| compound | case | theory | quadrupole coupling eQVzz/h of ⁶⁹Ga [MHz] | net spin on the atom (in its Voronoi cell) [electrons] |
|---|---|---|---|---|
| alpha-GaN | Au substitutional on Ga, charge -1, spin 1/2, about C3v symmetry, nucleus: Ga with 4 N at 1.92 to 1.96 Å, 3.21 Å from the atom with the most spin, mean of 3 alike | r2SCAN on HSE06 geometries | 8.69 | -0.001 |